HSE06 hybrid DFT run on orthorhombic Ga₆AlPSb₆ (Imm2), -2% biaxial strain in the (001) plane finished: computed smallest direct gap = 0.999 eV, hole conductivity effective mass (directional harmonic mean) = 0.187 mₑ, strain energy = 7.102 meV atom⁻¹, average in-plane stress (tensile positive) = -2.119 GPa
PBEsol+U run on rhombohedral Ag₂HfWO₆ (R3) finished: computed smallest direct gap = 2.052 eV